DFT results

At the optB88-vdW level, Co substituting for Mn (6-fold site) in Mn5NiS8 [I-4m2] (1 in 10) (remark: doubtful: it includes the strain energy of another functional's geometry) shows a substitution energy of 0.54 eV. According to DFT (PBEsol), orthorhombic K$_{2}$NaLiAg$_{4}$I$_{8}$ [P222] has a mean electron effective mass of 0.49 electron masses. According to r2SCAN meta-GGA, alpha-cristobalite GeO$_{2}$(001) surface [P4$_{1}$2$_{1}$2] (5.4 Å film) has a mean distance to the nearest neighbour of 1.697 Å, a distance between the film's outermost nuclei of 4.871 Å and a shortest distance between two atoms of 1.629 Å. At the r2SCAN+SOC level, rhombohedral In$_{3}$Te$_{4}$ [R-3m] shows a density of states within about 0.4 eV of the Fermi level of 0.232 states/eV per atom. At the r2SCAN meta-GGA level, the point defect N$_\text{O}$ (4-fold site) in perovskite GdCrO$_{3}$ (1 in 24) (remark: not the ground state) shows a substitution energy of 4.17 eV. At the SevenNet-l3i5 (machine-learned potential) level, the (010) surface of Cu2SnS3 [Imm2] (22.8 Å film) shows a surface energy of 0.22 J/m². At the PET-OMat-S (machine-learned potential) level, orthorhombic Sc$_{8}$TeSe$_{3}$ [Amm2] shows a volume of 20.5 Å³ per atom. According to r2SCAN meta-GGA, the neutral point defect V$_\text{Pt}$ in tetragonal Hf$_{4}$FePt [P4/mcc] (24-atom cell) has a mean outward shift of the defect site's first shell of neighbours of -0.021 Å and a largest shift of a host atom of 0.064 Å. According to HSE06 hybrid DFT, a neutral vanadium-on-Fe antisite in orthorhombic V$_{2}$FeGa [Ama2] (32-atom cell) has a density of states within about 0.4 eV of the Fermi level of 0.458 states/eV per atom. According to r2SCAN meta-GGA, rhombohedral Mn$_{3}$CrFe$_{3}$Co$_{4}$Si$_{5}$ [R3m] (remark: doubtful) has a net magnetic moment of 0.69 μB per atom. According to HSE06 hybrid DFT, cubic Nb$_{4}$CoIr$_{3}$Pb$_{4}$ [P-43m] has a calculated band gap of 1.49 eV. At the r2SCAN meta-GGA level, tetragonal NiSi(101) surface [P4/mmm] (10.1 Å film) shows a work function of 4.75 eV. In experiments on NiSi (Pnma), the work function is 4.82 eV. According to MS1, a (010) film of Ni$_{5}$Si (about 11 Å thick, with Pt for the outermost Ni) has a density of states within about 0.2 eV of the Fermi level of 0.634 states/eV per atom, a spin polarisation near the Fermi level of -26.01 % and a largest spin moment on one atom of 0.612 μB. According to r2SCAN meta-GGA, the neutral point defect V$_\text{Zr}$ (site 1 of 3) in trigonal Zr$_{3}$Ta$_{3}$Al$_{2}$C$_{4}$ [P3m1] (36-atom cell) has a density of states within about 0.4 eV of the Fermi level of 0.309 states/eV per atom. At the r2SCAN+SOC level, hexagonal TiS [P-6m2] shows a density of states within about 0.4 eV of the Fermi level of 0.274 states/eV per atom. According to SG4, a (110) film of Y$_{3}$Pt$_{2}$Ni (about 12 Å thick ({110} on the underlying cubic axes)) has a density of states within about 0.2 eV of the Fermi level of 0.645 states/eV per atom.